Simulation summary

At the HSE06 with spin-orbit coupling where it matters, averaged at 300 K, over all directions level, Tl<sub>2</sub>HgSnSe<sub>4</sub> [I-42m, No. 121] shows a direction-averaged hole mass from HSE06 of 0.60 mₑ.

According to HSE06 with spin-orbit coupling where it matters, averaged at 300 K, over all directions, Ag<sub>2</sub>HgSiTe<sub>4</sub> [I-42m, No. 121] has a direction-averaged hole mass from HSE06 of 0.47 mₑ.

At the HSE06 with spin-orbit coupling where it matters, averaged at 300 K, over all directions level, LaZn3As3 [Pnma] shows a direction-averaged hole mass from HSE06 of 0.42 mₑ.

At the HSE06 with spin-orbit coupling where it matters, averaged at 300 K, over all directions level, In<sub>2</sub>SiTe<sub>6</sub> [C2/c, No. 15] shows a direction-averaged hole mass from HSE06 of 1.56 mₑ.

According to HSE06 with spin-orbit coupling where it matters, averaged at 300 K, over all directions, AlGeTe<sub>3</sub> [R-3, No. 148] (carriers: holes) has a direction-averaged hole mass from HSE06 of 0.31 mₑ.

According to HSE06 with spin-orbit coupling where it matters, averaged at 300 K, over all directions, ordered In<sub>0.25</sub>Ga<sub>0.75</sub>N [Cm, No. 8] has a direction-averaged hole mass from HSE06 of 1.06 mₑ.

According to HSE06 with spin-orbit coupling where it matters, averaged at 300 K, over all directions, MgGa<sub>2</sub>SiN<sub>4</sub> [I-42m, No. 121] has a direction-averaged hole mass from HSE06 of 1.16 mₑ.

At the HSE06 with spin-orbit coupling where it matters, averaged at 300 K, over all directions level, chalcopyrite CdGeP<sub>2</sub> [I-42d, No. 122] shows a direction-averaged hole mass from HSE06 of 0.34 mₑ.

According to HSE06 with spin-orbit coupling where it matters, averaged at 300 K, over all directions, Cu<sub>2</sub>CdSnTe<sub>3</sub>S [Cm, No. 8] has a direction-averaged hole mass from HSE06 of 0.48 mₑ.

According to HSE06 with spin-orbit coupling where it matters, averaged at 300 K, over all directions, SrLuCuS<sub>3</sub> [Cmcm, No. 63] has a direction-averaged hole mass from HSE06 of 0.95 mₑ.

At the HSE06 with spin-orbit coupling where it matters, averaged at 300 K, over all directions level, PtN2 [Pa-3] shows a direction-averaged hole mass from HSE06 of 0.39 mₑ.

According to HSE06 with spin-orbit coupling where it matters, averaged at 300 K, over all directions, YCu<sub>3</sub>Te<sub>3</sub> [R-3, No. 148] has a direction-averaged hole mass from HSE06 of 0.29 mₑ.

According to HSE06 with spin-orbit coupling where it matters, averaged at 300 K, over all directions, thallium mercury tin telluride (Tl2HgSnTe4) [I-42m, no. 121] has a direction-averaged hole mass from HSE06 of 0.52 mₑ.

At the HSE06 with spin-orbit coupling where it matters, averaged at 300 K, over all directions level, AgCuCdSiTe<sub>4</sub> [I-4, No. 82] shows a direction-averaged hole mass from HSE06 of 0.46 mₑ.

According to HSE06 with spin-orbit coupling where it matters, averaged at 300 K, over all directions, Ba2ZnSb2 [Ibam] has a direction-averaged hole mass from HSE06 of 0.47 mₑ.

At the HSE06 with spin-orbit coupling where it matters, averaged at 300 K, over all directions level, SiTe [Cmc2<sub>1</sub>, No. 36] shows a direction-averaged hole mass from HSE06 of 0.61 mₑ.

According to HSE06 with spin-orbit coupling where it matters, averaged at 300 K, over all directions, SrMg2Ga2N4 [Cm] has a direction-averaged hole mass from HSE06 of 2.24 mₑ.

At the HSE06 with spin-orbit coupling where it matters, averaged at 300 K, over all directions level, HgGa<sub>4</sub>Sb<sub>4</sub>Te [R3m, No. 160] shows a direction-averaged hole mass from HSE06 of 0.22 mₑ.

At the HSE06 with spin-orbit coupling where it matters, averaged at 300 K, over all directions level, PbDyCuSe<sub>3</sub> [Pnma, No. 62] (remark: without spin-orbit coupling) shows a direction-averaged hole mass from HSE06 of 1.04 mₑ.

According to HSE06 with spin-orbit coupling where it matters, averaged at 300 K, over all directions, 8H-SiC has a direction-averaged hole mass from HSE06 of 1.20 mₑ. In the lab, SiC (α, hexagonal, P63mc) shows a hole mass of 1 m_e.

According to HSE06 with spin-orbit coupling where it matters, averaged at 300 K, over all directions, Cu<sub>2</sub>ZnGeTe<sub>2</sub>S<sub>2</sub> [C2, No. 5] has a direction-averaged hole mass from HSE06 of 0.68 mₑ.

At the HSE06 with spin-orbit coupling where it matters, averaged at 300 K, over all directions level, ThB<sub>4</sub>O<sub>8</sub> [C2/c, No. 15] shows a direction-averaged hole mass from HSE06 of 3.25 mₑ.

At the HSE06 with spin-orbit coupling where it matters, averaged at 300 K, over all directions level, Ag<sub>2</sub>GeS<sub>3</sub> [Cmc2<sub>1</sub>, No. 36] shows a direction-averaged hole mass from HSE06 of 1.16 mₑ.

According to HSE06 with spin-orbit coupling where it matters, averaged at 300 K, over all directions, CuAlTe<sub>2</sub> [I-42d, No. 122] has a direction-averaged hole mass from HSE06 of 0.49 mₑ.